Simulation summary

Compound, Space group, Theory, Cell volume per atom [Å³/atom]
HfAuCuZn, "F-43m, #216", r2SCAN, 16.0
HfAuCu4, "F-43m, #216", HSE06, 13.9
MgTaPt2, "P4/mmm, #123", LDA, 15.3
GaAlO3, R-3, r2SCAN+D3(BJ)-ATM, 9.0